r2SCAN on HSE06 geometries run on monoclinic zirconium(IV) oxide, Zr_i center, charge +1, spin 1/2, about C1 symmetry finished: net spin on all the O atoms = 0.26 electrons, net spin on all the Zr atoms = 0.74 electrons
PBEsol on HSE06 geometries run on cubic yttrium sesquioxide (Ia-3), Va_Y center, charge 0, spin 1/2, on the Y site with 6 O at a mean 2.28 Å, about C2 symmetry finished: net spin on all the O atoms = 1.00 electrons, net spin on all the Y atoms = 0.00 electrons
r2SCAN on HSE06 geometries run on anatase TiO2 (I41/amd), Sn on Ti's site, charge +1, spin 1/2, about C2v symmetry finished: net spin on all the O atoms = 1.07 electrons, net spin on all the Sn atoms = -0.01 electrons, net spin on all the Ti atoms = -0.06 electrons
PBEsol on HSE06 geometries run on alpha-quartz SiO2 (P3221), Sn on Si's site, charge -1, spin 1/2, about C1 symmetry (remark: a lower, rearranged state exists) finished: net spin on all the O atoms = 0.57 electrons, net spin on all the Si atoms = 0.03 electrons, net spin on all the Sn atoms = 0.40 electrons
PBEsol on HSE06 geometries run on wurtzite zinc monoxide (P63mc), Sb_Zn center, charge +2, spin 1/2, about C3v symmetry (remark: this charge is never the stable one) finished: net spin on all the O atoms = 0.71 electrons, net spin on all the Sb atoms = 0.19 electrons, net spin on all the Zn atoms = 0.10 electrons